SrLiAs (strontium lithium arsenide) (No. 194) was studied in PET-OMat-S (machine-learned potential), where its C44 equals 33.12 GPa, its Poisson's ratio from the Hill-averaged bulk and shear moduli equals 0.181, its vL (polycrystal) equals 4.580 km/s, its shear sound speed (polycrystalline) equals 2.858 km/s and its Debye temperature derived from elastic moduli equals 324.9 K.
Within HSE06 hybrid DFT, CaRh3SnGe (P-6m2) is found to have a C44 of 77.54 GPa, a Poisson's ratio from the Hill-averaged bulk and shear moduli of 0.293, a vL (polycrystal) of 5.237 km/s, a shear sound speed (polycrystalline) of 2.836 km/s and a Debye temperature derived from elastic moduli of 356.9 K.
ZrNiSi (P-62m) was studied in MACE-MPA-0 (machine-learned potential), where its C44 equals 131.7 GPa, its Poisson's ratio from the Hill-averaged bulk and shear moduli equals 0.290, its vL (polycrystal) equals 6.526 km/s, its shear sound speed (polycrystalline) equals 3.549 km/s and its Debye temperature derived from elastic moduli equals 476.6 K.
BiTeF (No. 186) was studied in PET-MAD-S 1.6 (machine-learned potential), where its C44 equals 2.90 GPa and its Poisson's ratio from the Hill-averaged bulk and shear moduli equals 0.331.
NbRh4Al5 (P4/mmm) was studied in MACE-MPA-0 (machine-learned potential), where its C44 equals 116.6 GPa, its Poisson's ratio from the Hill-averaged bulk and shear moduli equals 0.291, its vL (polycrystal) equals 6.431 km/s, its shear sound speed (polycrystalline) equals 3.491 km/s and its Debye temperature derived from elastic moduli equals 479.7 K.
Within DFT (PBEsol), RuNiCuGa (F-43m) is found to have a C44 of 121.2 GPa, an unscreened plasma energy averaged over polarisation directions of 4.729 eV, a ρ × λ (directional average) of 6.937 10⁻¹⁶ Ω m² and a Poisson's ratio from the Hill-averaged bulk and shear moduli of 0.359.
Within PET-OMat-S (machine-learned potential), Ti5Pt3 (P4/mmm) is found to have a C44 of 68.20 GPa and a Poisson's ratio from the Hill-averaged bulk and shear moduli of 0.370.
Within PET-MAD-S 1.6 (machine-learned potential), MgAg₂SiSe₄ (No. 82) is found to have a C44 of 17.56 GPa, a Poisson's ratio from the Hill-averaged bulk and shear moduli of 0.375, a vL (polycrystal) of 3.776 km/s, a shear sound speed (polycrystalline) of 1.691 km/s and a Debye temperature derived from elastic moduli of 194.0 K.
CdHg₃SeTe₃ (No. 160) was studied in DFT (PBEsol), where its C44 equals 11.55 GPa, its Poisson's ratio from the Hill-averaged bulk and shear moduli equals 0.358, its vL (polycrystal) equals 2.878 km/s, its shear sound speed (polycrystalline) equals 1.354 km/s and its Debye temperature derived from elastic moduli equals 141.6 K.
Within PET-OMat-S (machine-learned potential), NaAlSnTe₄ (sodium aluminum tin telluride) (No. 82) is found to have a C44 of 12.08 GPa, a maximum zone-centre vibrational frequency of the computational cell of 314.6 cm⁻¹, a Poisson's ratio from the Hill-averaged bulk and shear moduli of 0.283, a vL (polycrystal) of 2.406 km/s, a shear sound speed (polycrystalline) of 1.324 km/s and a Debye temperature derived from elastic moduli of 129.7 K.
Within PET-OMAD-S (machine-learned potential), intermetallic Ti₂Al (No. 194) is found to have a C44 of 58.81 GPa, a Poisson's ratio from the Hill-averaged bulk and shear moduli of 0.265, a vL (polycrystal) of 6.625 km/s, a shear sound speed (polycrystalline) of 3.746 km/s and a Debye temperature derived from elastic moduli of 491.4 K.
Within MACE-MPA-0 (machine-learned potential), K₂CdSiO₄ (No. 82) (remark: doubtful: it relaxed to a cell whose proportions differ from the given one's by over 8%) is found to have a C44 of 34.84 GPa, a Poisson's ratio from the Hill-averaged bulk and shear moduli of 0.334, a vL (polycrystal) of 4.823 km/s, a shear sound speed (polycrystalline) of 2.406 km/s and a Debye temperature derived from elastic moduli of 313.8 K.
intermetallic CaAuZn₂Sn (No. 107) was studied in PET-MAD-S 1.6 (machine-learned potential), where its C44 equals 25.23 GPa, its Poisson's ratio from the Hill-averaged bulk and shear moduli equals 0.375, its vL (polycrystal) equals 3.343 km/s, its shear sound speed (polycrystalline) equals 1.496 km/s and its Debye temperature derived from elastic moduli equals 181.0 K.
In4BAs5 (R3m) was studied in PET-OMat-S (machine-learned potential), where its C44 equals 24.55 GPa, its Poisson's ratio from the Hill-averaged bulk and shear moduli equals 0.319, its hardness (Vickers, empirical estimate) equals 3.331 GPa, its vL (polycrystal) equals 3.965 km/s, its shear sound speed (polycrystalline) equals 2.043 km/s and its Debye temperature derived from elastic moduli equals 228.3 K.
W₄VN₅ (tungsten vanadium nitride) (No. 187) was studied in MACE-MPA-0 (machine-learned potential), where its C44 equals 164.3 GPa, its Poisson's ratio from the Hill-averaged bulk and shear moduli equals 0.308, its vL (polycrystal) equals 6.885 km/s, its shear sound speed (polycrystalline) equals 3.628 km/s and its Debye temperature derived from elastic moduli equals 567.8 K.
Within DFT (PBEsol), intermetallic TiTaMoIr (No. 216) is found to have a C44 of 102.3 GPa, an unscreened plasma energy averaged over polarisation directions of 4.011 eV, a ρ × λ (directional average) of 18.75 10⁻¹⁶ Ω m², a Poisson's ratio from the Hill-averaged bulk and shear moduli of 0.292, a vL (polycrystal) of 5.470 km/s and a shear sound speed (polycrystalline) of 2.966 km/s.